Compound, Symmetry, Case, Theory, Remark, Result
Si dangling bond back-bonded to three N atoms near the interface of Si3N4 on the polar faces of GaN, -, "1.0 Å into the amorphous Si3N4 from interface 2, the N face, (000-1), of GaN against Si3N4, total charge 0, reaction: Si• + HF → Si-F + H", HISS, "one path at one site in one model; the released atom ends up bonded, not free; the top is that of the reactants' approach, before the bond breaks; not checked against measurements", energy of the transition state with respect to the neutral dangling bond plus free HF 0.09 eV
CoAl, "Pm-3m, cubic", "under a constant hydrostatic pressure of 4 GPa, in tension along [100], other stresses relaxed, stress and strain counted from the hydrostatic state", r2SCAN, "run without spin, though a magnetic state lies lower at the highest stress", dilatation at 1% applied strain in tension 0.4 %; dilatation at 2.5% applied strain in tension 1.1 %; dilatation at 5% applied strain in tension 2.0 %; dilatation at 7.5% applied strain in tension 2.9 %; dilatation at 10% applied strain in tension 3.7 %; dilatation at 12.5% applied strain in tension 4.6 %